First-principles data

In experiments on Ca2FeReO6 (P21/c), the band gap is 0.05 eV (monoclinic double perovskite, approximate, below 150 K, photoelectron spectroscopy). When Ca2FeReO6 (P21/c) is calculated with HSE06, the computed band gap is 0.85 eV.

When RbMgScF6 (Imma) is calculated with r2SCAN shifted to the HSE06 gap, the onset of direct absorption at 1 per μm is 8.58 eV, the computed onset above band gap is 0.28 eV, the onset of direct absorption at 10 per μm is 9.16 eV, the direct absorption at 589 nm is 0.00 per μm and the efficiency of an ideal solar cell 0.5 μm thick by direct absorption is 0.0 %.

We ran r2SCAN+rVV10 on Rb2MnZrSe4 (Fddd) and found that its nearest neighbours (Zr–Se) is 2.52 Å, its nearest neighbours (Mn–Se) is 2.54 Å and its nearest neighbours (Rb–Se) is 3.69 Å.

When Hf$_3$CoB$_7$ (Cmcm) is calculated with r2SCAN, the colour CIELAB (L*) is 75, the colour CIELAB (a*) is 0.00, the colour CIELAB (b*) is 5 and the colour CIELAB (C*) is 5.

When BiTa$_3$O$_9$ (P2$_1$/m) is calculated with r2SCAN, the distance to the next valence band is 0.15 eV.

When HfZrPdZn (P4mm) is calculated with r2SCAN, the sizes of spin moments (with spin-orbit coupling, Zr) is 0.20 μB.

When C$_{19}$H$_{13}$BF$_2$N$_2$O$_2$ (Cc) is calculated with r2SCAN+rVV10, the volume is 9.7 Å³ per atom.

We ran r2SCAN on V4Mo3Pt (P4/mmm) and found that its colour CIELAB (L*) is 82, its colour CIELAB (a*) is 1, its colour CIELAB (b*) is 0.00 and its colour CIELAB (C*) is 1.

When V$_2$MoO$_8$ (C2/m) is calculated with r2SCAN, the mean Bader basin volume (V) is 6.5 Å³, the mean Bader basin volume (Mo) is 8.4 Å³ and the mean Bader basin volume (O) is 14.0 Å³.

We ran r2SCAN on Rb$_4$K$_3$AgF$_8$ (R$\bar{3}$m) and found that its mean Bader basin volume (Rb) is 25.1 Å³, its mean Bader basin volume (K) is 19.3 Å³, its mean Bader basin volume (Ag) is 22.3 Å³ and its mean Bader basin volume (F) is 17.1 Å³.

We ran r2SCAN on Sr$_{16}$Ru$_{15}$O$_{48}$ (P$\bar{1}$) and found that its volume is 12.3 Å³ per atom.

When Ti$_3$Ru$_4$Zn (R$\bar{3}$m) is calculated with r2SCAN, the states at the Fermi level per eV per atom of its element (Ti 3d) is 0.48, the states at the Fermi level per eV per atom of its element (Ru 4d) is 0.52 and the states at the Fermi level per eV per atom of its element (Zn 3d) is 0.041.